Within HSE, a neutral vacant Au site (Va_Au) in LaAu₂Zn₂ (space group No. 139) (25-atom cell, μi = μi(pure element)) (remark: doubtful: it includes the strain energy of another functional's geometry) is found to have a ΔEf of 1.51 eV.